DFT results

Compound; Space group; Case; experiment; Method; Remark; Computed energy band gap [eV]
LaLu5N6; C2/m; -; -; HSE06; -; 0.93
MgZr₂Au₃; -; thin (101)-oriented layer, approximately 12 Å in thickness, {301}-oriented with respect to the parent tetragonal axes; -; r2SCAN; -; 0.00
rhombohedral Pb₃Sn₂S₂Se₃(11-20) slab; R3m; film thickness 8.4 Å; -; HSE06; doubtful: the cells may differ in a second way, such as a distortion that only some of them made, so their differences needn't come from the stated change; 1.54
monoclinic Sn₃Si₄C₃; Cm; -; -; LDA; -; 0.00
CoAsS; P213; -; CoAsS (cobaltite, Pca21): band gap 0.5 eV; HLE17; -; 0.74
tetragonal BaSrMgS₂I₂; I4mm; -; -; HSE06; -; 3.22
YSc2Al6; P6/mmm; (10-10) surface, 20.1 Å film; -; PBEsol; -; 0.00
orthorhombic Sr₂Au₂Bi(110) slab; Cmmm; film thickness 9.0 Å; -; HSE06; -; 0.00
In3Se; R-3m; (10-10) surface, 4.5 Å film; -; HSE06; -; 0.00
cubic CsInBr₃(110) slab; Fm-3m; film thickness 12.1 Å; -; r2SCAN; -; 0.83
orthorhombic LaIrZn; Imma; -; -; HSE12s; -; 0.00
tetragonal ZrRu₂Si₂(100) slab; I4/mmm; film thickness 4.1 Å; -; HSE06; -; 0.00
CoPSe; Pca21; -; -; r2SCAN+rVV10; -; 1.06
orthorhombic Hf₂TaTiO₈; C222; -; -; HSE06; doubtful: the run may have ended in a false, metastable or unconverged electronic or spin state; 1.50
rhombohedral V₄Cr(10-11) slab; R-3m; film thickness 3.4 Å; -; r2SCAN; -; 0.00
AuSn5P4; I4/mmm; (100) surface, 7.8 Å film; -; SG4; -; 0.00
tetragonal Lu₂Au₂In(100) slab; P4/mbm; film thickness 7.7 Å; -; r2SCAN+SOC; -; 0.00
MgY2Ga2; P4/mbm; -; -; PBEsol; -; 0.00
hexagonal Nb₄NiInC₂(11-20) slab; P-6m2; film thickness 6.2 Å; -; SG4; -; 0.00
Ti2BN; Cmcm; (100) surface, 7.8 Å film; -; HSE06; -; 0.00
SrNa2S2; P-3m1; -; -; DD-r2SCANH; -; 4.99
monoclinic KCuH₂(110) slab; C2/m; film thickness 12.5 Å; -; r2SCAN; -; 1.85
orthorhombic VPd₁₁(010) slab; Cmmm; film thickness 11.6 Å; -; HSE06; -; 0.00
MgHgTe2; I-42d; -; -; HISS; -; 1.90